the aqueous cleavage of the Si-Si bond of SiH2-SiH2 in the ring SiH2(SiH2)3 (a cluster model of amorphous silicon) by HF2⁻, 3 further explicit waters, etchant at 1 mol/L, associative path by DLPNO-CCSD(T)/CBS//B3LYP-D4 plus ωB97M-V/SMD solvation (remark: this method missed its lab check) -> Gibbs energy of the reactant complex relative to the separated reactants (25 °C) 26.6 kJ/mol, Gibbs energy of the first transition state relative to the separated reactants (Si-F forms, 25 °C) 63.1 kJ/mol, Gibbs energy of the first intermediate relative to the separated reactants (adduct, 25 °C) 53.3 kJ/mol, Gibbs energy of the second transition state relative to the separated reactants (Si-Si breaks, 25 °C) 63.8 kJ/mol, Gibbs energy of the second intermediate relative to the separated reactants (with the bond broken and a new group on the center, 25 °C) 46.6 kJ/mol, Gibbs energy of the product complex relative to the separated reactants (25 °C) -108.3 kJ/mol
N(CH₃)₂ adlayer on the Al-terminated Al₃Ta(110) surface, surface cell area 1.4 nm² by r2SCAN+rVV10//rev-vdW-DF2 (remark: not checked against measurements) -> mean formation energy per adsorbate (0.7 per nm², against CH4(g), NH3(g) and H2(g)) 0.83 eV, mean formation energy per adsorbate (1.4 per nm², against CH4(g), NH3(g) and H2(g)) 0.86 eV, mean formation energy per adsorbate (2.2 per nm², against CH4(g), NH3(g) and H2(g)) 0.91 eV, mean formation energy per adsorbate (2.9 per nm², against CH4(g), NH3(g) and H2(g)) 0.96 eV, mean formation energy per adsorbate (3.6 per nm², against CH4(g), NH3(g) and H2(g)) 1.02 eV, mean formation energy per adsorbate (4.3 per nm², against CH4(g), NH3(g) and H2(g)) 1.09 eV
Si(100)-(2×1) passivated with one F per dimer atom (two per dimer), etch step (*Si)2(*SiF)Si• + CCl4(g) → (*Si)2(*SiF)SiCl + CCl3(g) (the dangling bond taking Cl from CCl4), 1.18 nm² surface cell by rev-vdW-DF2//r2SCAN+rVV10 (remark: r2SCAN+rVV10 missed its lab check on barriers; no saddle was found; semilocal DFT tends to lower or remove radicals' barriers; the barrier from the intact adsorbed state is unknown) -> overall barrier (largest rise from any state to a later one, desorption included) 0.20 eV
a-SiO₂ slab with 4.1 surface OH per nm², reaction O-H* + Ru(EtCp)(dmpd) → O-Ru(EtCp)* + Hdmpd (Ru(EtCp)(dmpd) = (2,4-dimethylpentadienyl)(ethylcyclopentadienyl)ruthenium) at a full inhibitor layer of bis(dimethylamino)dimethylsilane (bound by SiMe2(NMe2)2 + H* → SiC4H12N* + C2H7N; 2.1 per nm²), less one molecule per cell,, at a gas pressure of 10 Pa, in a 1.45 nm² simulation cell by transition-state theory on HSE06-D3(BJ)//r2SCAN+rVV10 (remark: not checked against measurements; from a constrained structure, not a true saddle; one patch of a glass that a learned potential made; the reference layer relaxed to a lower form; the slab has a lower form; with estimated vibrations) -> log10 of the net rate per site in s⁻¹, ignoring competing reactions (150 °C) -7.1, log10 of the net rate per site in s⁻¹, ignoring competing reactions (250 °C) -5.0, log10 of the net rate per site in s⁻¹, ignoring competing reactions (350 °C) -4.2
gas-phase oxidative addition Rh(EtCp) + SiH4 → RhH(EtCp)(SiH3) by PBE0-D3(BJ)//ωB97X-D3(BJ) (remark: the same calculation in ωB97M-V missed its lab check on activation energies) -> transition-state enthalpy at 298 K (relative to the separated reactants, triplet path, step 2 of 2) -78.2 kJ/mol
zinc blende AlSb, Fe substituting for Al by DD-RSH-CAM -> distance from the Fe atom to its nearest neighbour, Sb (charge 0) 2.69 Å, displacement of the Fe atom from the lattice site (charge 0) 0.05 Å, distance from the Fe atom to its nearest neighbour, Sb (charge -1) 2.69 Å, displacement of the Fe atom from the lattice site (charge -1) 0.04 Å
C solute at the Σ9 (114)[11̄0] STGB in bcc Mo, interstitial occupancy, solute areal density of 2.37×10¹⁴ cm⁻² by LAK + Landauer transport (remark: the same calculation in r2SCAN missed its lab check on pure metals' clean boundaries; may not be converged) -> specific resistance added to the clean boundary's 0.094 fΩ m², specific resistance 1.05 fΩ m², mean electron reflection probability 55.4 %, Landauer conductance per area 0.5280 ×10¹⁵ S/m²
Ni in place of one Rh atom 4.0 Å below the Rh(110) surface by rev-vdW-DF2 -> height of Ni above the clean surface's top atoms -3.96 Å, displacement of Ni from the lattice site 0.01 Å, distance from Ni to the nearest Rh 2.64 Å, Bader charge of Ni 0.19 e, largest displacement of a host atom 0.05 Å
I-adsorbed Cu(111) (θ = 13.7 I/nm², initially adsorbate-free surface), reaction I(g) → I(surface), 0.66 nm² surface cell by rev-vdW-DF2//r2SCAN+rVV10 (remark: r2SCAN+rVV10 missed its lab check; a rebuilt layer, which a real surface needn't reach; r2SCAN+rVV10's magnetism here may be an artefact) -> mean reaction energy (from zero up to this coverage) -2.06 eV
reduced-density amorphous InGaZnO₄ (ρ = 5.24 g cm⁻³), Ga atom (bonded to 4 O at 1.79 to 1.90 Å) (the lower in coupling of 2 such), undefected host, quenched structure no. 3 by r2SCAN with semicore states (remark: such values missed their lab check; a learned potential made the glass; the sign means little, as η is near 1) -> quadrupole coupling C_Q of ⁷¹Ga 15.3 MHz
TiN(001)/m-ZrO₂(010)/TiN(001) stack with 5.5 extra O atoms per nm², O atom (bonded to 1 Ti at 1.98 Å and 2 Zr at 2.08 to 2.17 Å; 0.9 Å from the defect's centre; 2.0 Å into the monoclinic ZrO2(010) from the electrode's outer plane) at an O vacancy (2.0 Å into the monoclinic ZrO2(010) from the electrode's outer plane) in a stack by LAK ΔSCF on r2SCAN geometries (remark: atoms' shifts narrowly missed their lab check; one small model of the interface; includes a wider rearrangement of the stack; atoms move off their sites; the defect has rebonded away from its first site; the shift's zero is unsure by a few tenths of an eV) -> core-level O 1s binding-energy shift (relative to the mean line 3 to 5.5 Å from the metal in the monoclinic ZrO2(010) without the defect) -0.16 eV
H-terminated Si₀.₅Ge₀.₅(100)-(2×1) (one H per dimer atom) after addition of 2.4 HCl per nm², recoil ejection of GeH2 from the surface, single 5.174 eV recoil event, entire GeH₂ fragment knocked perpendicularly away from the surface, initially held by 2 Ge–Ge bonds with its Ge atom 3.11 Å lower than the highest atom, lateral cell area 1.22 nm², 0 K by r2SCAN molecular dynamics -> gain in potential energy (at 248.9 fs) 3.53 eV, gain in potential energy (at 304.2 fs) 4.08 eV, gain in potential energy (at 359.31 fs) 3.92 eV
amorphous HfO2 with 6.7 OH per nm², reaction MoOF4 → MoOF3* + F*, 1.19 nm² cell by r2SCAN+rVV10 (remark: this method missed its lab check on barriers; a higher saddle may lie on the way; one patch of a glass that a learned potential made; other bonds change too) -> transition-state energy (relative to the separated reactants) -1.47 eV
wz-AlN:Ca,Ti with 12.5% Ca and 12.5% Ti as percentages of all cation sites, stress-free, single Al₃₆Ca₆Ti₆N₄₈ special quasirandom structure, lowest-barrier path found without constraints for polarization reversal in 48 formula units by LDA (remark: not checked against measurements) -> switching barrier 58.3 meV per formula unit
bare W(110), reaction MoO2Cl2 → MoOCl2* + O* at a full inhibitor layer of pyridine (bound by pyridine → C5H4N* + ½ H2; 4.7 per nm²), less one molecule per cell,, 1.48 nm² cell, gas at 10 Pa by transition-state theory on rev-vdW-DF2//r2SCAN+rVV10 (remark: not checked against measurements; from a constrained structure, not a true saddle; its electronic state is in doubt; the inhibitors move aside, over an unknown barrier; the rate leaves out the wait in a deeper state, so may be far too fast; the top may be a constrained point on the way into the layer; with estimated vibrations) -> Arrhenius activation energy of the reaction from the adsorbed state (400 °C) 1.28 eV, log10 of the rate constant of the reaction from the adsorbed state in s⁻¹ (400 °C) 4.0, log10 of the reverse rate constant in s⁻¹ (400 °C) -10.2, log10 of the reaction probability per collision (400 °C) 0.0
(0001) face of 4H-SiC with one fluorine atom bonded to every surface silicon atom, etch step (*C)3SiF + H(g) → (*C)2SiHF + *C• (H• breaking the Si-C back bond, from the Si side), 0.98 nm² surface cell by HSE06-D3(BJ)//r2SCAN+rVV10 (remark: not checked against measurements; on the hexagonally stacked one of this polytype's two terraces) -> adsorption energy before reaction (negative if bound) -0.03 eV, reaction energy (from the separated reactants to the product) 0.98 eV